Simulation summary

[PBE] fluorite-type barium chloride, (110) face, 10.3 Å film: surface formation energy = 0.24 J/m²
[PBE+D3] CsRbAgInCl6 (F-43m) (remark: doubtful): directional harmonic mean hole mass ⟨1/m_h*⟩⁻¹ = 0.703 m0
[GFN1-xTB (tight binding)] AgI (F-43m): B_0 = 42 GPa [measured: bulk modulus 24.3 GPa (zincblende)]
[PBEsol] ZrO2 (P42/nmc), (100) surface, 5.4 Å film: valence band maximum below the vacuum level = 4.75 eV
[LDA] ScPd5I2 (I4/mmm): V/N = 19.6 A^3/atom
[PBEsol] GaBNSb (No. 156), neutral interstitial N (N(i)), 36-atom cell: largest atomic shift in the host crystal = 0.620 Å
[vdW-DF-C09] MnFeNi (No. 156), (11-20) face, 4.9 Å film (remark: doubtful: it includes the strain energy of another functional's geometry): surface formation energy = 3.73 J/m²
[PBE] Fe2GaN3 (No. 44), (010) face, 14.2 Å film (remark: doubtful): mean density of states in a window of roughly ±0.2 eV centred on E_F = 0.575 states/eV per atom